DFT results

GGA-PBEsol gives NiPdAgSn in P4/nmm (1 + 1 superlattice) an enthalpy of formation of -0.25 eV atom⁻¹.
r2SCAN meta-GGA gives Li4Ag2BiSb in P-4m2, No. 115 (SL with (m, n) = (2, 2)) an enthalpy of formation of -0.46 eV atom⁻¹.
r2SCAN meta-GGA gives a two-dimensional structure of BiSbSe3 (remark: doubtful: it includes the strain energy of another functional's geometry) an enthalpy of formation of -0.33 eV atom⁻¹.
r2SCAN meta-GGA gives YAuGe in P63mc, No. 186 an enthalpy of formation of -0.94 eV atom⁻¹.